In the lab, InSb (F-43m) shows a formation enthalpy of -7.44 kcal/mol (298 K). At the r2SCAN+SOC level, wurtzite InSb (P6₃mc) (hexagonal wurtzite as starting point) shows a heat of formation of -0.24 eV/atom. Experimentally, CuGaSe2 (I-42d) has a formation enthalpy of -316.6 kJ/mol. According to LDA, CuGaSe2 (P4/mmm) has a heat of formation of -0.26 eV/atom.